Ru₂RhAl₃ (space group P4/mmm) was studied in MS-PBEl, where its average volume per atom equals 13 Å³ per atom. Within PBEsol, lithium aluminum telluride (LiAlTe₂) (space group P3m1) is found to have an average volume per atom of 26 Å³ per atom. Within r2SCAN, Nb2C (space group P-3m1) is found to have an average volume per atom of 14 Å³ per atom. Within vdW-DF-C09, Pd₆GeSi₂ (space group P-6) is found to have an average volume per atom of 14 Å³ per atom.